DFT results

| Formula | Symmetry | Theory | Result |
|---|---|---|---|
| monoclinic CrAl7Bi4O18 | P2 | DFT-r2SCAN | crystallographic density Dx 6.25 g cm⁻³; E_compound − E_competing phases 0 meV per atom; cohesive energy 5.54 eV atom⁻¹ |
| monoclinic Nb5Sr4O15 | C2/m | r2SCAN+rVV10 | crystallographic density Dx 5.49 g cm⁻³; E_compound − E_competing phases -1 meV per atom; cohesive energy 6.69 eV atom⁻¹; density of states at the Fermi energy 0.21 per eV per atom |